Simulation summary

At the MACE-MPA-0 (machine-learned potential) level, BaCdO2 [P3121, #152] shows a lowest zone-center optical phonon frequency (negative if imaginary) of 19.47 cm^-1.
According to PET-MAD-S 1.6 (machine-learned potential), GaAl2P2Sb [P3m1, #156] has a compression modulus of 68 GPa.